First-principles data

PHCl2 (space group P-1); r²SCAN+D4; theoretical minimum direct band gap: 3.29 eV
Li3N (space group P6/mmm); hybrid DFT (HSE06); theoretical minimum direct band gap: 2.27 eV; ρ_calc: 1.35 g/cm3; energy relative to competing phases: -265 meV/atom; vs lab value: density 1.27 g/cm³ (hexagonal, 298 K)
RbKNb2O6 (space group P4mm); DFT (r2SCAN); theoretical minimum direct band gap: 2.81 eV
MgHfF6 (space group Fm-3m); hybrid DFT (HSE06); theoretical minimum direct band gap: 9.73 eV
NaTl2Ag3S3 (space group P6_3/mmc); hybrid DFT (HSE06); theoretical minimum direct band gap: 0.79 eV
Li4BaTe3 (space group P4/mmm); hybrid DFT (HSE06); theoretical minimum direct band gap: 2.20 eV
TlGaF4 (space group I4/mcm); DFT (r2SCAN); theoretical minimum direct band gap: 4.75 eV
TlBiXeO2 (space group Cmcm); hybrid DFT (HSE06); theoretical minimum direct band gap: 3.32 eV